Computed values

[HSE06] monoclinic ZrO2, H interstitial defect next to substitutional Ta on the Zr site, charge -1, spin 1/2, about C1 symmetry, nucleus: Zr with 7 O at 2.07 to 2.26 Å, 3.53 Å from the atom with the most spin (remark: hardly checked against measurements for such a metal; the isotropic part is numerically unsure by about 3 MHz; the isotropic part lacks core polarization): a_iso(⁹¹Zr) = -5.38 MHz